1. chalcopyrite As2GeZn in No. 122, neutral Zn vacancy, supercell size: 32 atoms: PBEsol average outward relaxation of the first-neighbor shell around the defect -0.295 Å, maximum change in position of a host atom 0.305 Å
2. orthorhombic PbSnTe2 in No. 65, neutral Te vacancy (next to 2 Pb and 4 Sn), biaxial ε_∥ = -1% in (110) ({100} in cubic indices), 32 atoms/cell: PBEsol average outward relaxation of the first-neighbor shell around the defect -0.118 Å, maximum change in position of a host atom 0.267 Å